First-principles data

With the bands' velocities (r²SCAN, with PBEsol's spin-orbit correction), we obtain for Ca1 In4 Ir1 [Pmma] an unscreened plasma frequency ωp from the r²SCAN functional of 3.31 eV.

Calculations on C1 Nb1 V1 [P3m1] with r²SCAN yield an unscreened plasma frequency ωp from the r²SCAN functional of 2.78 eV, a line resistivity at 8 nm linewidth and 300 K (square cross-section, r2SCAN) of 53.2 uOhm cm, an electrical resistivity due to phonon scattering at 77 K, calculated with Ziman's formula and the r2SCAN functional of 2.83 uOhm cm, a Drude mean free time of electrons at 300 K from the r2SCAN functional of 22.0 fs, a r2SCAN phonon-limited TCR at 300 K of 0.421 % per K and a r2SCAN electrical resistivity anisotropy ratio (max/min) of 1.23.

With r²SCAN, we obtain for Ge1 Mg1 Ni1 [Pnma] an unscreened plasma frequency ωp from the r²SCAN functional of 4.62 eV, a Drude transport lifetime τtr at T = 300 K of 12.8 fs, a phonon-limited (1/ρ)(dρ/dT) at T = 300 K of 0.362 % per K, a maximum-to-minimum directional resistivity ratio of 2.49 and a ρel-ph (T = 300 K, lowest-resistivity direction) of 12.76 uOhm cm.

With the bands' velocities (r²SCAN, with PBEsol's spin-orbit correction), we obtain for Mg1 Pd2 Sb1 [Fm-3m] an unscreened plasma frequency ωp from the r²SCAN functional of 5.82 eV.

Calculations on La1 Si2 Tc2 [Imma] with r²SCAN yield an unscreened plasma frequency ωp from the r²SCAN functional of 2.63 eV, a line resistivity at 8 nm linewidth and 300 K (square cross-section, r2SCAN) of 47.9 uOhm cm, an electrical resistivity due to phonon scattering at 77 K, calculated with Ziman's formula and the r2SCAN functional of 5.41 uOhm cm, a Drude mean free time of electrons at 300 K from the r2SCAN functional of 14.8 fs, a phonon-limited (1/ρ)(dρ/dT) at T = 300 K of 0.387 % per K and a r2SCAN electrical resistivity anisotropy ratio (max/min) of 6.57.

Calculations on Au3 Ca1 In3 [Pmmn] with r²SCAN yield an unscreened plasma frequency ωp from the r²SCAN functional of 4.97 eV, a line resistivity at 8 nm linewidth and 300 K (square cross-section, r2SCAN) of 32.2 uOhm cm, an electron-phonon resistivity at 77 K in the Ziman approximation of 4.88 uOhm cm, a Drude mean free time of electrons at 300 K from the r2SCAN functional of 9.1 fs, a r2SCAN phonon-limited TCR at 300 K of 0.341 % per K and a r2SCAN electrical resistivity anisotropy ratio (max/min) of 1.64.

Calculations on Ho1 Pt2 Si1 [Pnma] with r²SCAN yield an unscreened plasma frequency ωp from the r²SCAN functional of 2.89 eV, a line resistivity at 8 nm linewidth and 300 K (square cross-section, r2SCAN) of 77.8 uOhm cm, an electrical resistivity due to phonon scattering at 77 K, calculated with Ziman's formula and the r2SCAN functional of 12.17 uOhm cm, a Drude mean free time of electrons at 300 K from the r2SCAN functional of 9.4 fs, a phonon-limited (1/ρ)(dρ/dT) at T = 300 K of 0.356 % per K and a r2SCAN electrical resistivity anisotropy ratio (max/min) of 1.75.

Calculations on Ag3 Mg1 Y2 [P-3m1] with r²SCAN yield an unscreened plasma frequency ωp from the r²SCAN functional of 3.51 eV, a line resistivity at 8 nm linewidth and 300 K (square cross-section, r2SCAN) of 70.5 uOhm cm, an electrical resistivity due to phonon scattering at 77 K, calculated with Ziman's formula and the r2SCAN functional of 12.34 uOhm cm, a Drude mean free time of electrons at 300 K from the r2SCAN functional of 7.1 fs, a r2SCAN phonon-limited TCR at 300 K of 0.342 % per K and a r2SCAN electrical resistivity anisotropy ratio (max/min) of 1.20.